Computed values

intermediate of the gas-phase ligand exchange Ti(CH3)2Cp2 + AlH3 → TiH(CH3)2Cp + AlH2Cp, singlet spin state, old bonds retained alongside the new; ωB97X-D3(BJ); entropy at 298 K and 1 bar relative to the separated reactants: -142.9 J/(mol K); Ti-Al distance (additional bond between the two reactants): 3.25 Å; Ti-Al Mayer bond order (additional bond between the two reactants): 0.24; total Hirshfeld charge on the first reactant's atoms: 0.16 e
decomposition of HCHO* into CH₂* and O* over Ir(111) with MeCp preadsorbed at 1.9 × 10¹⁴ cm⁻², supercell area of 1.61 nm²; optB88-vdW//rev-vdW-DF2 (remark: the same calculation in rev-vdW-DF2 missed its lab check on clean surfaces' barriers); activation barrier from the adsorbed reactant: 0.99 eV